First-principles data

FeHf3Se2Zr3 [P31m], 2 + 2 superlattice by HSE06 hybrid DFT => calculated energy gap 0.0 eV
HInSe [P-1] by RS-DDH => calculated energy gap 2.6 eV
NbMoNi6 [P-3m1], 2 + 2 superlattice by DFT (PBEsol) => calculated energy gap 0.0 eV
HfPd3 [Pm-3m] by HSEsol => calculated energy gap 0.0 eV
AsBiInP [R3m], 1 + 1 superlattice by HSE06 hybrid DFT => calculated energy gap 0.0 eV
CrMnS4 [P-6m2], 1 + 1 superlattice by HSE06+D3(BJ) => calculated energy gap 0.0 eV
BaH2Mg2P2Sr [P3m1], 1 + 1 superlattice by TASK => calculated energy gap 3.0 eV
AlCo2 [Fd-3m] by HSE06 hybrid DFT => calculated energy gap 0.0 eV
As2TaW [Pmc21], 1 + 1 superlattice by MS-PBEl => calculated energy gap 0.0 eV
Zn2Sn2Ge2P2BiAs [P1], 2 + 2 superlattice by r2SCAN meta-GGA => calculated energy gap 0.0 eV
Ga2SeTe, 2D slab by HSEsol => calculated energy gap 2.0 eV
Hf4InGaC2 [R-3m], 1 + 1 superlattice by r2SCAN+SOC => calculated energy gap 0.0 eV
Cu4TiGeSe6 [Cm] by SCAN (remark: doubtful: the gap is so narrow that the bands may be crossed or inverted) => calculated energy gap 0.1 eV
Ta2SiGe3 [Amm2] by BEEF-vdW => calculated energy gap 0.0 eV [experiment: TaGe1.5Si0.5 (alloy): band gap = 0 eV (metallic, no gap)]
AlGaIn2Zr4 [Cmmm], 1 + 1 superlattice by AM05 => calculated energy gap 0.0 eV
C3Mg2 [C2/m] by HSE06 hybrid DFT => calculated energy gap 2.3 eV
BaO2Sr [P-6m2], 3 + 3 superlattice by HSE06 hybrid DFT => calculated energy gap 4.0 eV
AuNi2Pd3 [Cmmm] by DFT (PBEsol) => calculated energy gap 0.0 eV
S4SnTi [I-4], 1 + 1 superlattice by HSE06 hybrid DFT => calculated energy gap 1.9 eV
PbPt6Sn [Fm-3m], 1 + 1 superlattice by LAK => calculated energy gap 0.0 eV
AlB4In [Pmmm], 1 + 1 superlattice by HSE06 hybrid DFT => calculated energy gap 0.0 eV
Nb2NiPtGe2 [Pmc21], 1 + 1 superlattice by DFT (PBEsol) => calculated energy gap 0.0 eV
rock-salt GaTe [Fm-3m] by HSE06 hybrid DFT => calculated energy gap 0.0 eV [experiment: GaTe (layered, C2/m): band gap = 1.66 eV (300 K)]
Cd2Hg2SeTe3 [P3m1], 4 + 4 superlattice by DFT (PBEsol) => calculated energy gap 0.0 eV
MnTe [Fm-3m] by HSE06 hybrid DFT (remark: not the ground state) => calculated energy gap 0.0 eV [experiment: MnTe (NiAs type, P63/mmc): optical gap = 1.3 eV (approximate value)]
CaO2Rh2Sr [Pmmm], 2 + 2 superlattice by DFT (PBEsol) => calculated energy gap 0.0 eV
K2Na2PoTe [P4mm], 1 + 1 superlattice by PBEsol+D3 => calculated energy gap 1.6 eV
BaAg2SbAs [P4/mmm], 2 + 2 superlattice by r2SCAN meta-GGA => calculated energy gap 0.0 eV
ZrTiGe2O8 [I-4m2], 1 + 1 superlattice by QSGW => calculated energy gap 5.8 eV
rutile O2Sn by DFT (PBEsol) => calculated energy gap 0.9 eV [experiment: band gap = 3.6 eV (tetragonal)]
hcp Al [P63/mmc] by GW (G0W0@PBEsol) => calculated energy gap 0.0 eV [experiment: Al (Fm-3m): band gap = 0 eV (a metal, no gap)]
GeS2Se2Si [C2/m], 2 + 2 superlattice by HSE06+D3 => calculated energy gap 2.7 eV